GeSiN₂O(100) slab in P2₁, 9.7 Å slab | r2SCAN+D3(BJ) | ionization energy 7.02 eV
CsKAgGaF6 in F-43m | DFT (PBE) | calculated VBM–CBM gap 2.43 eV
Mg₅ZnO₆(100) slab in C2/m, 6.4 Å slab | DFT-LDA | ionization energy 5.32 eV
orthorhombic MgGeN₂(100) slab in Pna2₁, 5.5 Å slab | AM05 | EA 3.10 eV
In₄AlP₄Sb in Cm | MACE-MPA-0 (machine-learned potential) | lowest zone-center optical phonon frequency (negative if imaginary) 46.96 cm^-1
HfZr3Sn4Se16, sheet | PET-MAD-S 1.6 (machine-learned potential) | mixing energy relative to isostructural HfSnSe₄ and ZrSnSe₄ sheets -0.266 meV atom⁻¹
Cd₃S₂Se in P3m1, substitutional Cl impurity at the S site (site 2 of 2), 1 out of 8 | r2SCAN meta-GGA | calculated widest band gap in the vicinity of the Fermi level 1.034 eV | calculated HOMO-LUMO energy gap ΔEHL 0.000 eV
HfTe₂ in P-3m1, substitutional Ti impurity at the Hf site, 1 out of 9 | DFT-LDA (remark: doubtful: it includes the strain energy of another functional's geometry) | substitutional energy 0.36 eV